Computed values

| compound | symmetry | theory | bulk modulus [GPa] | experiment |
|---|---|---|---|---|
| rock salt barium sulphide | - | r2SCAN+rVV10 | 47 | bulk modulus 55.1 GPa (diamond-anvil powder XRD) |
| BeZnO<sub>2</sub> | Pna2<sub>1</sub> | DFT (r2SCAN) | 183 | - |